Simulation summary

HoPd₂Ge [Pnma, orthorhombic] | r²SCAN | shear modulus 47 GPa | Young's modulus 125 GPa
GdIn₁₃Se₂₁ [P3, trigonal] | r2SCAN+rVV10 (remark: the magnetic order is undecided) | largest atomic moment 6.98 μB | magnetisation 0.08 T | lead of parallel spins over the best other order 0.0 meV per magnetic atom
KNb3O8 [Pmmn] | HSE | calculated least direct gap 4.42 eV | density 3.96 g/cm³
Cd₅OS₄ [I4̄m2, tetragonal] | r²SCAN | density 5.07 g/cm³ | energy above competing phases 48 meV/atom | cohesive energy 2.85 eV/atom
Ba₂ZnO₃ [C2/c, monoclinic] | r²SCAN | net magnetic moment 0.00 μB per atom
Li₅AgMo₂Te₃Se₄ [P312, trigonal] | HSE | calculated band gap 0.61 eV
Sc₂V₃O₆ [Pnma, orthorhombic] | r2SCAN+U | net magnetic moment 0.00 μB per atom
CaGe₃₈TcTe₈Se₃₂ [P1, triclinic] | r²SCAN (remark: the magnetic order is undecided) | largest atomic moment 0.71 μB | magnetisation 0.01 T | lead of parallel spins over the best other order 0.0 meV per magnetic atom
ZnF2 [Fm-3m] | HSE | calculated band gap 5.91 eV [expt.: ZnF2 (P42/mnm): band gap = 7.0 eV]
MgZnBeTe₃ [Cc, monoclinic], (010)-oriented surface | r²SCAN | surface energy 0.32 J/m²
Sc₃Ge₂Sb [Pmmn, orthorhombic] | r2SCAN+rVV10 | volume 21.0 Å³ per atom
Mn₉CoAl₁₀ [P4/m, tetragonal] | r²SCAN | net magnetic moment 0.07 μB per atom
RbTb2AsTe2 [P-3m1] | HSE (remark: 4f levels left out) | calculated band gap 0.73 eV
Zr₆CuAu₂ [I4/mmm, tetragonal], (110)-oriented surface | r²SCAN | work function 3.80 eV
InClF₂ [P3₂21, trigonal] | HSE | calculated least direct gap 4.14 eV
Ga₃BN₄ [Cm, monoclinic] | a learned potential, harmonic, on a structure that the potential relaxed and DFT didn't | lowest optical phonon at Γ (negative if imaginary) by a learned potential 52 cm⁻¹ | highest phonon at Γ without the LO shift by a learned potential 843 cm⁻¹ | lowest phonon among the waves that double the cell (negative if imaginary) by a learned potential -137 cm⁻¹ | most imaginary phonon (negative, or 0 if there is none) by a learned potential -137 cm⁻¹ | top of the phonon spectrum by a learned potential 1000 cm⁻¹